Calculated properties

Q: What does PBEsol give for InGaAlN3 (Cm) (remark: doubtful)?
A: The orientationally averaged effective hole mass (harmonic average) is 0.393 m_e.

Task: estimate the PBEsol result for Al5In2Sb7 (I-4m2, #119).
Answer: orientationally averaged effective hole mass (harmonic average) 0.133 m_e, isotropic shear modulus μ (Hill approximation) 26.33 GPa, E_VRH 67.28 GPa, C11 90.96 GPa and C12 22.70 GPa

Q: What does LDA give for AlGaSe3 (Cmc21, #36)?
A: The orientationally averaged effective hole mass (harmonic average) is 0.923 m_e.

Q: What does AK13 give for In2S2Te (I41md) (remark: doubtful)?
A: The orientationally averaged effective hole mass (harmonic average) is 4.402 m_e.